Computed values

HSE06 hybrid DFT predicts that Ir replacing Zr in tetragonal zirconium(IV) oxide (remark: this charge state isn't settled) has an off-center displacement of Ir (charge state +6) of 0.31 Å.